First-principles data

* clean TiN(100) surface, surface Ti atom (bonded to 5 N and H, and to C of the adsorbate; 0.1 Å below the adsorbate-free surface's top heavy atom) beside intact adsorbed (benzene)(1,3-cyclohexadiene)ruthenium, at a coverage of 0.86/nm²: r2SCAN ΔSCF on r2SCAN+rVV10 geometries (remark: its lab check passed, but had no case like this; partly dissociated, with a bond stretched by over 18%; its calibration, in a metal, may not carry over) core-level Ti 2p3/2 binding energy (from the Fermi level, calibrated to one measured line) 454.94 eV
* clean (001)-oriented C54 TiSi2 surface, surface Ti atom (bonded to 8 Si, and to Cl of the adsorbate; 0.1 Å above the adsorbate-free surface's top heavy atom) beside reacted Si2Cl6 (split into Cl2Si2 (on Si and Ti), 3 × Cl (on Ti) and Cl (on Si and Ti)), at a coverage of 0.64/nm²: PBEsol ΔSCF on r2SCAN+rVV10 geometries (remark: its lab check passed, but had no case like this; the thin slab distorts; the surface is metastable, as it has a lower form; its calibration, in a metal, may not carry over; other products may be lower) core-level Ti 2p3/2 binding energy (from the Fermi level, calibrated to one measured line) 454.13 eV